DFT results

We ran SevenNet-l3i5 (machine-learned potential) on orthorhombic Co1 Ni1 W2 in Pmm2 (on the lattice of W2RuNi) (remark: without LO-TO splitting) and found that its ω_max(Γ) is 227 cm⁻¹.

We ran PBEsol on CoCuAl in I4mm (-2.4% uniaxial strain along [110]) (remark: without LO-TO splitting) and found that its ω_max(Γ) is 333 cm⁻¹.

We ran r²SCAN+D3(BJ) on orthorhombic H1 O2 Rh1 in Pmn2_1 (remark: without LO-TO splitting) and found that its ω_max(Γ) is 3670 cm⁻¹.

When tetragonal Cu2 Hg1 Se4 Si1 in I-42m (-3% biaxial strain in the (001) plane) is calculated with PBEsol (remark: without LO-TO splitting), the ω_max(Γ) is 414 cm⁻¹.

We ran r2SCAN on AlB2-type HfB2 in P6/mmm (+1% uniaxial strain along [1-100]) (remark: without LO-TO splitting) and found that its ω_max(Γ) is 811 cm⁻¹.

We ran SG4 on tetragonal Cu3 Ti1 in P4/mmm (remark: without LO-TO splitting) and found that its ω_max(Γ) is 269 cm⁻¹.

When trigonal C4 Nb1 Si2 Ta1 in P3m1 (-2.4% uniaxial strain along [11-20]) is calculated with HSEsol (remark: without LO-TO splitting), the ω_max(Γ) is 761 cm⁻¹.

We ran optB88-vdW on trigonal Ag2 As2 Ba1 Ca1 in P-3m1 (remark: without LO-TO splitting) and found that its ω_max(Γ) is 192 cm⁻¹.